Compound; Symmetry; Case; Method; Volume [Å³/atom]
AuSbS2; C2/m; -; DFT-PBE; 22.0
SnTiPb2O6; No. 123; 9 GPa; PET-MAD-S 1.6 (machine-learned potential); 12.3